{"formula": "TaWS2Se2", "sg": "P3m1", "case": "neutral selenium vacancy (next to 3 W), calculated in a cell of 24 atoms", "xc": "PBE+D3(BJ)", "average DOS within approximately ±0.4 eV of the Fermi level [states/eV per atom]": 0.411}
{"formula": "titanium nickel silicide (TiNiSi2)", "sg": "Pmn21", "case": "(100) surface plane, 7.6-Å-thick slab", "xc": "r²SCAN", "remark": "doubtful: it includes the strain energy of another functional's geometry", "surface energy per unit area [J/m^2]": 1.5}